First-principles data

According to rev-vdW-DF2, the reaction Rh(C2H4)2(Cp)* + H* → Rh(C2H4)2* + CpH* on Rh(100) (remark: this method puts whole depositions too far uphill; an adsorbate's ring lies on the surface, and has nearly left its metal) has a reaction energy (each species adsorbed separately) of -0.52 eV.

According to RPBE//rev-vdW-DF2, NH* + O* → OH* + N* on an Si/Ti-terminated Ti₅Si₃(0001) slab (remark: not checked against measurements; the program warned about an electronic state; an adsorbed atom has sunk below the surface) has a reaction energy (each species adsorbed separately) of -0.41 eV.

According to rev-vdW-DF2, the surface dissociation step SiCl₂N(CH₃)₂* + * → SiClN(CH₃)₂* + Cl* on Co/Si-terminated CoSi₂(110) (remark: not checked against measurements) has a reaction energy (each species adsorbed separately) of 0.14 eV.

According to rev-vdW-DF2 on r²SCAN+rVV10 geometries, the reaction Si-O + HCl → Si-Cl + H-O of one molecule with one Si-O bond in amorphous SiOCN with 11% H (modelled as Si40O40N18C10H14) (at one 1.6 Å bond picked as typical, with the attacked Si bonded to 4 O, and the leaving O to 2 Si at an angle of 142° to the bond) (remark: the same calculation in r2SCAN+rVV10 missed its lab check on reaction energies; the glass is a bond-switching model; the attacked bond doesn't fully break) has a reaction energy (from the free gas and the empty glass, negative if favourable) of 1.45 eV.